Calculated properties

Task: estimate the r2SCAN+rVV10 result for amorphous Ga0.71Mg0.29O1.35 (remark: a learned potential made the glass).
Answer: density 4.686 g/cm3, modulus of elasticity 121.413 GPa, average number of nearest neighbors per cation 4.605, mean bond length 1.929 Å and E_form -2.244 eV atom⁻¹

Q: What does r2SCAN+rVV10 give for amorphous aluminum oxynitride (N/(N+O) = 0.5) (remark: a learned potential made the glass)?
A: The density is 3.10 g/cm3.

Q: What does r2SCAN+rVV10 give for amorphous Se0.81Te0.1Ga0.09 (remark: a learned potential made the glass)?
A: The density is 4.520 g/cm3, the modulus of elasticity is 14.576 GPa, the ⟨CN⟩ is 2.277, the mean bond length is 2.429 Å and the E_form is -0.057 eV atom⁻¹.

Q: What does r2SCAN+rVV10 give for amorphous silicon calcium oxynitride (Ca/(Si+Ca) = 0.37, N/(N+O) = 0.4) (remark: a learned potential made the glass)?
A: The density is 2.84 g/cm3.